Calculated properties

## GaNiZr (space group P6_3/mmc, No. 194)
PBEsol+DMFT results
maximum long-time d-shell magnetic moment in the paramagnetic phase: 0.100 μB
largest instantaneous d-electron local moment: 1.042 μB
mass enhancement m*/m: 1.165

## IrMoTaSc (space group F-43m, No. 216)
GGA-PBEsol results
ΔHf: -0.4 eV per atom

## Na2ScInCl6 (space group R3), R3 order with 50% unlike pairs
HSE results
remark: doubtful: it includes the strain energy of another functional's geometry
relative energy vs. the R3 ordering with 100% heteroatomic pairs: -4.851 meV/atom

## MgHg4S5 (space group P3m1)
r²SCAN results
remark: doubtful
ΔHf: -0.5 eV per atom

## HgMgGe2P4 (space group I-4, No. 82), -2.4% uniaxial deformation along [001]
LAK results
theoretical E_gap: 1.7 eV

## Nb4Ti (space group I4/m, No. 87)
SCAN results
density of states N(E) averaged over approximately EF ± 0.2 eV: 1.507 states/eV per atom

## Ca2Cu5Al2 (space group P4/mmm)
HSE results
theoretical E_gap: 0.0 eV

## PtCo2La6 (space group P-31m, No. 162)
GGA-PBEsol results
ΔHf: -0.3 eV per atom

## Ga5Cu2Ti (space group I4/mmm, No. 139), (001) biaxial strain, ε = +0.5%
r²SCAN results
density of states N(E) averaged over approximately EF ± 0.2 eV: 0.271 states/eV per atom
strain energy: 0.356 meV/atom
⟨σ∥⟩ (tension positive): 0.729 GPa

## InRh2V2 (space group I4/mmm, No. 139)
HSE12s results
theoretical E_gap: 0.0 eV

## InAg2CuY4 (space group R-3m, No. 166)
r²SCAN results
crystal density: 6.539 g cm⁻³
mean nearest-neighbour (NN) spacing: 3.048 Å
lattice parameter a: 5.134 Å
c-axis lattice parameter: 25.02 Å
d_avg (Y site to first-shell neighbours): 3.251 Å

## InAgIrMg (space group P-42m, No. 111)
GGA-PBEsol results
mean atomic volume: 17 Å³ per atom